## AlGaZn$_3$Se$_6$ in R3, No. 146, point defect Li$_\text{Zn}$
r2SCAN with HSE06 band edges results
remark: further charges may be stable
spectral width of the emission at T = 300 K (e⁻ capture, initial q = 0): 0.37 eV

## PbRb$_2$O$_3$ in Pnma, No. 62, point defect Al$_\text{Pb}$
r2SCAN with HSE06 band edges results
full width at half maximum of the emission band at 300 K for hole capture at charge -1: 0.52 eV

## zircon-type VScO$_4$, point defect H$_\text{i}$
HSE06 hybrid DFT results
remark: further charges may be stable
full width at half maximum of the emission band at 300 K for hole capture at charge 0: 0.81 eV

## MgBaO$_2$ in Cmcm, No. 63, point defect Cr$_\text{Mg}$
r2SCAN with HSE06 band edges results
full width at half maximum of the emission band at 300 K for hole capture at charge +1: 0.78 eV

## Y$_2$SrO$_4$ in Cmcm, No. 63, point defect V$_\text{Y}$
r2SCAN with HSE06 band edges results
spectral width of the emission at T = 300 K (e⁻ capture, initial q = -2): 0.63 eV

## ScYO$_3$ in Ibca, No. 73, point defect V$_\text{O}$, Wyckoff position 16f (0.12, 0.11, 0.16)
DD-RSH-CAM results
remark: further charges may be stable
full width at half maximum of the emission band at 300 K for hole capture at charge +1: 0.67 eV

## cubic perovskite SrSiO$_3$, point defect Eu$_\text{Sr}$
r2SCAN with HSE06 band edges results
full width at half maximum of the emission band at 300 K for hole capture at charge 0: 0.60 eV

## K2GeF6 in P-3m1, As on Ge's site
r2SCAN with HSE06 band edges results
remark: further charges may be stable
full width at half maximum of the emission band at 300 K for hole capture at charge -1: 0.87 eV

## CdBeS2 in Pna21, S on Cd's site
r2SCAN with HSE06 band edges results
full width at half maximum of the emission band at 300 K for hole capture at charge -1: 0.49 eV

## TiAs2O7 in C2/c, Nb on Ti's site
r2SCAN with HSE06 band edges results
full width at half maximum of the emission band at 300 K for hole capture at charge 0: 0.66 eV

## Sr$_2$Si$_2$Se$_5$ in P2$_1$/c, No. 14, point defect N$_\text{Se}$, Wyckoff 4e, x = 0.09, y = 0.08, z = 0.94
r2SCAN+rVV10 with HSE06 band edges results
remark: further charges may be stable
spectral width of the emission at T = 300 K (e⁻ capture, initial q = 0): 0.44 eV

## ZnV2O6 in Pbcn, Ni on Zn's site
r2SCAN with HSE06 band edges results
spectral width of the emission at T = 300 K (e⁻ capture, initial q = +1): 0.53 eV